compound, symmetry, system, functional, calculated band gap [eV], experiment
Ni3Si, Pm-3m, "+2% biaxial strain in the (110) plane, other dimensions held", HSE06, 0.00, "unstrained Ni3Si (Pm-3m): band gap = 0 eV (metallic, no gap)"